Calculated properties

Hf2ZrGe3Sb2Te (space group Pnma) by r²SCAN+rVV10 => volume 21.0 Å³ per atom
ordered Ba0.75Sr2.25BiBr3(10-1) (space group C2) by r2SCAN (remark: perhaps lowered by a distortion) => surface energy 0.45 J/m²
GaSiAsO6(10-12) (space group P312) by r2SCAN => surface energy 1.25 J/m²
ordered Zn2Ga0.5Al2.5S6 (space group P1) by GLLB-SC => computed band gap in GLLB-SC 5.10 eV
Na2SrLa2CdTe2O12 (space group P1) by HSE06 => computed band gap 4.63 eV
Sr3Nb4O12 (space group Cmmm) by r2SCAN => bulk modulus 197 GPa
Sr2AlSi (space group R3m) by r²SCAN+rVV10 => formation energy -0.35 eV per atom
SrIr4Zn8 (space group I4/mmm) by r2SCAN => volume 15.9 Å³ per atom